crystal, symmetry, system, method, remark, result
TiTa3Fe4Sb4, #215, -, r2SCAN meta-GGA, -, formation enthalpy -0.21 eV/atom
RhPtBe4, F222, -, r2SCAN meta-GGA, -, computed band gap 0.00 eV
V (110) coating on LiTaO3 (11−20), -, -, r²SCAN+rVV10, -, interfacial separation 1.28 Å
SO2, #41, -, r²SCAN+rVV10, -, net spin moment 0.00 μB/atom
Ca4Ge3Si, Pm, partner: GaN(10-10), DFT (PBEsol), -, work of adhesion to GaN(10−10) (PBEsol) 1.25 J/m^2; PBEsol wetting ratio with GaN(10−10) 0.74
"BeO (10-10) (P6_3mc)/SrMg2Sb2 (10-11) (P-3m1), lattice match 2", -, -, r²SCAN+rVV10 with HSE06 band edges, -, valence band offset Ev(BeO) − Ev(SrMg2Sb2) -5.05 eV; conduction band offset Ec(BeO) − Ec(SrMg2Sb2) 3.25 eV
Pnma TiSi(001) on C2/m In2Si2O7(110), -, -, r²SCAN+rVV10, this method failed a lab check: work of separation, interfacial work of separation 1.80 J/m^2
F-43m InP(100) on Cmcm SnSe(010), -, -, r²SCAN+rVV10 with HSE06 band edges, -, valence band offset Ev(InP) − Ev(SnSe) -0.514 eV; conduction band offset Ec(InP) − Ec(SnSe) 0.379 eV
Pnma La2TiO5(001) on I-42d CuGaSe2(110), -, -, r²SCAN+rVV10, -, interfacial work of separation 1.17 J/m^2; shortest nearest-neighbour distance across the interface 1.83 Å; potential step due to the interface dipole -2.03 eV
PbTiO3/CaSnO3 heterostructure on a (001) BaHf0.25Ti0.75O3 substrate, -, -, a dielectric-dependent hybrid with spin–orbit coupling, -, valence band offset Ev(PbTiO3) − Ev(CaSnO3) 1.88 eV; computed band gap of PbTiO3 2.30 eV; computed band gap of CaSnO3 4.60 eV
LaPt2 (100) (Fd-3m) on top of CuI (110) (F-43m), -, -, r²SCAN+rVV10, this method failed a lab check: work of separation, interfacial work of separation 1.52 J/m^2
"Ti2AlC (0001) (P6_3/mmc) contact to C (111) (Fd-3m), lattice match 3", -, -, r²SCAN+rVV10 with HSE06 band edges, this method failed a lab check: a barrier's change between two metals on one substrate, ΦBn 4.44 eV; ΦBp 0.868 eV